Q: What does HSE give for the (1 0 0) surface plane of In4SbSe3 (space group I4/mmm, tetragonal) (14.7 Å thick)?
A: The mean density of states in a window of roughly ±0.2 eV centred on EF is 0.310 states/eV per atom.

Task: estimate the GGA-PBEsol result for neutral Sc on the Ga site (4-fold site) in Sr2ScAu4Ga3 (space group P-4m2, tetragonal) (30-site supercell).
Answer: mean density of states in a window of roughly ±0.4 eV centred on EF 0.610 states/eV per atom

Task: estimate the r²SCAN result for the (0 1 0) surface plane of Sc6Cu5Zn (space group Cmmm, orthorhombic) (20.5 Å thick).
Answer: mean NN distance 2.727 Å, separation of the film's two opposite outermost atomic planes 18.57 Å and minimum nearest-neighbour distance 2.638 Å

Task: estimate the r²SCAN+SOC result for Cd replacing Ta in C15 TaCr2 (substitution level 1/8).
Answer: mean density of states in a window of roughly ±0.4 eV centred on EF 0.754 states/eV per atom

Q: What does MACE-MPA-0 (machine-learned potential) give for the (1 0 0) surface plane of InGa4Sb5 (space group I-4, tetragonal) (19.6 Å thick)?
A: The γ_surf is 0.57 J m-2.

Task: estimate the HSE result for Ba5SeS3Te (space group Imm2).
Answer: mean bond length at the S site for 6-fold coordination 3.265 Å

Q: What does r²SCAN give for the (0 0 1) surface plane of dicesium plutonyl tetrachloride (Cs2PuO2Cl4) (space group C2/m, monoclinic) (5.9 Å thick) (remark: doubtful: it includes the strain energy of another functional's geometry)?
A: The γ_surf is 0.02 J m-2.

Task: estimate the SevenNet-l3i5 (machine-learned potential) result for NaCuCd4In2S8 (space group Amm2, orthorhombic).
Answer: GH 14.54 GPa, isotropic Young's modulus in the Voigt–Reuss–Hill (VRH) scheme 39.79 GPa, highest phonon frequency at q = 0 for the cell used in the calculation 315.2 cm-1, energy relative to the composition-weighted average of NaCd2InS4 and CuCd2InS4 in their Fmm2 forms 10.90 meV per atom, Poisson's ratio (Hill) 0.368 and polycrystalline longitudinal sound velocity 4.072 km s⁻¹

Q: What does DFT-LDA give for Ag8Cu (space group P-31m, trigonal) (remark: doubtful: it includes the strain energy of another functional's geometry)?
A: The formation energy is 0.07 eV per atom.

Task: estimate the GGA-PBEsol result for a thin film exposing the (100) face of Zr2Ge (thickness ≈ 8 Å, Sb substituted for the outermost Ge).
Answer: mean NN distance 2.810 Å, separation of the outermost nuclei along the surface normal 6.901 Å and substituent–host nearest-neighbor distance in the film 2.917 Å

Q: What does GGA-PBEsol give for Ba replacing Sr (3-fold site) in Sr5Pd2In (space group Fmmm, orthorhombic) (substitution level 1/20)?
A: The energy of substitution is 0.10 eV.

Q: What does HSE give for Au replacing Pt in Nb7Pt (space group R-3m, rhombohedral) (substitution level 1/4)?
A: The mean density of states in a window of roughly ±0.4 eV centred on EF is 0.615 states/eV per atom.

Task: estimate the TPSS result for the neutral Te vacancy (site 1 of 3) in SnGeSeTe (space group P3m1, trigonal) (pure-element reservoirs, 48-atom supercell) (remark: doubtful: it includes the strain energy of another functional's geometry).
Answer: defect formation enthalpy ΔHf 1.99 eV

Q: What does optB88-vdW give for the (11-20) surface plane of Zr2AlN (space group R-3m, rhombohedral) (8.0 Å thick)?
A: The computed band-gap energy is 0.00 eV.

Task: estimate the PET-OMAD-S (machine-learned potential) result for In5Sn6 (space group C2/m, monoclinic) (remark: doubtful: it relaxed to a cell whose proportions differ from the given one's by over 8%).
Answer: frequency of the lowest Γ-point optical mode (negative values denote imaginary frequencies) 19.68 cm-1

Task: estimate the HSE06+D3(BJ) result for an atomically thin sheet of HfTaS2Se2 (space group C2/m, monoclinic) (4-layer).
Answer: computed band-gap energy 0.00 eV